Simulation summary

[DFT-r2SCAN] Zr6ZnGa in No. 200, (221) surface: E_vac − E_F = 3.62 eV